First-principles data

Q: What does PBEsol on HSE06 geometries give for the complex formed by a substitutional Sn impurity at the Ga site and a substitutional Cd impurity at the Ga site in GaN (+1 charge state, S = 1/2, symmetry close to Cs)?
A: The net spin on all the Cd atoms is 0.04 electrons, the net spin on all the Ga atoms is 0.00 electrons, the net spin on all the N atoms is 0.96 electrons and the net spin on all the Sn atoms is 0.00 electrons.

Task: estimate the HSE06 hybrid DFT result for Cd at a substitutional site in Ge (defect charge 0, spin quantum number S = 1, quasi-C3v symmetry, lattice fixed at experiment) (remark: probably depends on the cell's size; sensitive to the k-mesh).
Answer: net spin on all the Cd atoms 0.17 electrons and net spin on all the Ge atoms 1.84 electrons

Task: estimate the DD-PBE0 on HSE06 geometries result for a substitutional Cd impurity at the Si site in β-N₄Si₃ (0 charge state, spin-1, near-Cs symmetry).
Answer: net spin on all the Cd atoms 0.03 electrons, net spin on all the N atoms 1.96 electrons and net spin on all the Si atoms 0.01 electrons

Q: What does DD-PBE0 on HSE06 geometries give for a substitutional Cd impurity at the Ti site in tetragonal O₃SrTi (No. 140) (q = -1, S = 1/2, approximately C1 symmetry) (remark: this charge is never the stable one; some of the distortion may be the host's own)?
A: The net spin on all the Cd atoms is 0.03 electrons, the net spin on all the O atoms is 1.02 electrons, the net spin on all the Sr atoms is -0.01 electrons and the net spin on all the Ti atoms is -0.04 electrons.